Simulation summary

## Cu2MgSiS4 (120) surface in Pmn21, CuS-terminated, with Mg, S and S beneath
r²SCAN results
vertical relaxation of surface copper (negative towards the centre of the slab): -0.50 angstrom
vertical relaxation of surface sulfur (negative towards the centre of the slab): 0.03 angstrom

## InN (indium nitride), (10-10) surface plane, InN-terminated, with InN beneath
r²SCAN results
vertical relaxation of surface indium (negative towards the centre of the slab): -0.27 angstrom
vertical relaxation of surface nitrogen (negative towards the centre of the slab): -0.01 angstrom

## Ru2HfSi in Fm-3m, (110) surface, ending in Ru2HfSi over Ru2HfSi
r²SCAN results
vertical relaxation of surface ruthenium (negative towards the centre of the slab): -0.10 angstrom
vertical relaxation of surface hafnium (negative towards the centre of the slab): 0.13 angstrom
vertical relaxation of surface silicon (negative towards the centre of the slab): -0.07 angstrom

## BaGaSbO5 (110) surface in C2/c, O-terminated, with Ba beneath
r²SCAN results
vertical relaxation of surface oxygen (negative towards the centre of the slab): -0.15 angstrom

## Mg(BF4)F (010) surface in C2/c, terminated by 2 F, with B beneath
r²SCAN results
vertical relaxation of surface fluorine (negative towards the centre of the slab): -0.14 angstrom

## Sc4GeSe3 (100) surface in I4/mmm, Sc4GeSe3-terminated, with Sc4GeSe3 beneath
r²SCAN results
vertical relaxation of surface germanium (negative towards the centre of the slab): 0.16 angstrom
vertical relaxation of surface selenium (negative towards the centre of the slab): 0.13 angstrom

## Na6Be8O11 in P-1, (10-1) surface, ending in Na over Na and O
r²SCAN results
vertical relaxation of surface sodium (negative towards the centre of the slab): -0.35 angstrom

## Au2InSn in Pmmn, (001) surface, ending in Sn over 2 Au
r²SCAN results
vertical relaxation of surface tin (negative towards the centre of the slab): -0.09 angstrom

## TaVO4 (tantalum vanadium oxide) in C2/m, (010) surface plane, terminated by a half-occupied layer of TaVO4, with TaVO4 beneath
r²SCAN+U results
vertical relaxation of surface vanadium (negative towards the centre of the slab): 0.03 angstrom
vertical relaxation of surface tantalum (negative towards the centre of the slab): -0.08 angstrom

## AgCu2PSe4 (101) surface in I-42m, terminated by a half-occupied layer of Ag, with Se beneath
r²SCAN results
vertical relaxation of surface silver (negative towards the centre of the slab): -1.06 angstrom

## Sr3AlSb3 in Cmce, (201) surface, ending in Sr over Sb, Sr, Sb, Al, Sr, Sb and Sr
r²SCAN+rVV10 results
vertical relaxation of surface strontium (negative towards the centre of the slab): -0.29 angstrom

## La2RuIr3P4 in P-4m2, (112) surface, ending in Ir over P
r²SCAN results
vertical relaxation of surface iridium (negative towards the centre of the slab): -0.23 angstrom